We ran r2SCAN+rVV10 on one CH4 molecule in low-density SiO2 glass (passing through a ring of 9 Si and 9 O at one periodic cell's bottleneck, centred 2.62 Å from the nearest atom of the undisturbed structure, closest contact 2.24 Å between H of the gas and O of the glass) (remark: not checked against measurements; the glass is a bond-switching model) and found that its activation energy of permeability (peak of the lowest-barrier path across the glass, gas-phase reference) is 0.03 eV, its percolation barrier for diffusion through the glass, measured from the deepest site is 0.31 eV and its ZPVE contribution to the permeation energy barrier is 0.07 eV.